Calculated properties

At the r²SCAN+rVV10 level, Sn(IO3)4 (tin(IV) iodate) in P-1 shows an exfoliation energy of 43.5 meV/Å², an exfoliation energy of 80 meV/atom and an exfoliation energy without relaxing the layer of 53.9 meV/Å².
According to r²SCAN+rVV10, Mn2NbSe6 in C2/m has an exfoliation energy of 22.3 meV/Å², an exfoliation energy of 82 meV/atom, a layer states at Fermi level of 0.32 per eV per atom, a layer work function of 5.19 eV and a layer net moment of 6.66 μB per formula unit.
According to r²SCAN+rVV10, NbPdTe5 in Pnma has an exfoliation energy of 21.2 meV/Å², an exfoliation energy of 89 meV/atom, a layer states at Fermi level of 0.20 per eV per atom, a layer work function of 4.85 eV and a layer thickness between outermost nuclei of 4.43 Å.
According to r²SCAN+rVV10, TaV3Se8 in R-3m has an exfoliation energy of 21.0 meV/Å², an exfoliation energy of 72 meV/atom, an exfoliation energy from a better stacking of 23.1 meV/Å², a layer states at Fermi level of 0.35 per eV per atom and a layer work function of 5.30 eV.
According to r²SCAN+rVV10, Zn(C2NF3)2(AsF6)2 in P21/c has an exfoliation energy of 11.7 meV/Å², an exfoliation energy of 14 meV/atom, a layer ionisation energy of 9.59 eV, a layer electron affinity of 3.14 eV and a layer thickness between outermost nuclei of 9.99 Å.
At the r²SCAN+rVV10 level, LaSe3 in Cmcm shows an exfoliation energy of 21.7 meV/Å², an exfoliation energy of 44 meV/atom, a layer states at Fermi level of 0.18 per eV per atom, a layer work function of 5.97 eV and a layer thickness between outermost nuclei of 9.06 Å.
According to r²SCAN+rVV10, Ba2Rh2SnSi in P4mm has an exfoliation energy of 39.5 meV/Å², an exfoliation energy of 118 meV/atom, a layer states at Fermi level of 0.85 per eV per atom, a layer step in vacuum level of 0.22 eV and a layer net moment of 0.25 μB per formula unit.
At the r²SCAN+rVV10 level, PtSbS4 in C2/m shows an exfoliation energy of 20.1 meV/Å², an exfoliation energy of 75 meV/atom, a layer states at Fermi level of 0.51 per eV per atom, a layer work function of 5.04 eV and a layer thickness between outermost nuclei of 2.93 Å.
At the r²SCAN+rVV10 level, In2Sn2Se5 in C2/m shows an exfoliation energy of 18.2 meV/Å², an exfoliation energy of 57 meV/atom and a layer ionisation energy of 5.16 eV.
According to r²SCAN+U+rVV10, FeO(OH) (ferric oxyhydroxide) in Cmc2_1 has an exfoliation energy of 58.7 meV/Å², an exfoliation energy of 87 meV/atom, a layer ionisation energy of 5.76 eV and a layer electron affinity of 3.37 eV.
At the r²SCAN+U+rVV10 level, Ni2MnBr6 in C2/m shows an exfoliation energy of 13.5 meV/Å², an exfoliation energy of 54 meV/atom, an exfoliation energy from a better stacking of 13.7 meV/Å² and a layer ionisation energy of 6.69 eV.
At the r²SCAN+rVV10 level, RhS2Br12 in R-3m shows an exfoliation energy of 10.4 meV/Å², an exfoliation energy of 75 meV/atom, a layer states at Fermi level of 0.65 per eV per atom and a layer work function of 6.69 eV.
At the r²SCAN+rVV10 level, TaV2S6 in P-1 shows an exfoliation energy of 20.2 meV/Å², an exfoliation energy of 65 meV/atom, an exfoliation energy from a better stacking of 22.3 meV/Å², a layer states at Fermi level of 0.15 per eV per atom and a layer band overlap of 0.10 eV.
At the r²SCAN+rVV10 level, Ba2MgGa in R3m shows an exfoliation energy of 26.6 meV/Å², an exfoliation energy of 139 meV/atom, an exfoliation energy from a better stacking of 28.0 meV/Å², a layer states at Fermi level of 0.67 per eV per atom and a layer work function of 2.29 eV.
At the r²SCAN+rVV10 level, BaCoGa in P4/nmm shows an exfoliation energy of 30.5 meV/Å², an exfoliation energy of 95 meV/atom, a layer states at Fermi level of 0.65 per eV per atom, a layer work function of 2.29 eV and a layer thickness between outermost nuclei of 4.94 Å.
At the r²SCAN+rVV10 level, InAlSeS2 in Cmc2_1 shows an exfoliation energy of 16.4 meV/Å², an exfoliation energy of 39 meV/atom, a layer ionisation energy of 7.04 eV and a layer electron affinity of 4.46 eV.
At the r²SCAN+rVV10 level, BAsO3 in P2_1/c shows an exfoliation energy of 20.3 meV/Å², an exfoliation energy of 41 meV/atom, a layer ionisation energy of 7.01 eV, a layer electron affinity of 1.88 eV and a layer thickness between outermost nuclei of 3.73 Å.
According to r²SCAN+rVV10, Pt2CrS6 in C2/m has an exfoliation energy of 24.4 meV/Å², an exfoliation energy of 85 meV/atom, an exfoliation energy from a better stacking of 28.9 meV/Å² and a layer states at Fermi level of 0.39 per eV per atom.
At the r²SCAN+rVV10 level, GeSb in P-3m1 shows an exfoliation energy of 19.3 meV/Å², an exfoliation energy of 72 meV/atom and a layer ionisation energy of 5.10 eV.
At the r²SCAN+rVV10 level, SrRe2O8 (strontium perrhenate) in P-3m1 shows an exfoliation energy of 24.5 meV/Å², an exfoliation energy of 83 meV/atom and a layer ionisation energy of 9.10 eV.
According to r²SCAN+rVV10, Re2O7 (rhenium heptoxide) in P2_12_12_1 has an exfoliation energy of 21.8 meV/Å², an exfoliation energy of 40 meV/atom and a layer ionisation energy of 9.18 eV.
At the r²SCAN+rVV10 level, Re2O5(SO4)2 in Pba2 shows an exfoliation energy of 15.9 meV/Å², an exfoliation energy of 38 meV/atom, a layer step in vacuum level of 1.52 eV and a layer thickness between outermost nuclei of 4.46 Å.
According to r²SCAN+rVV10, TiTeSe4 in C2/m has an exfoliation energy of 17.7 meV/Å², an exfoliation energy of 74 meV/atom and an exfoliation energy from a better stacking of 19.1 meV/Å².
According to r²SCAN+rVV10, Sb2AsSe2 in C2/m has an exfoliation energy of 31.3 meV/Å², an exfoliation energy of 149 meV/atom and a layer ionisation energy of 4.45 eV.